Simulation summary

As1 Ca4 K1 O3 (P-6m2, No. 187), under biaxial strain of -3% in the (10-10) plane by PBEsol -> hole conductivity effective mass (directional harmonic mean) 2.129 mₑ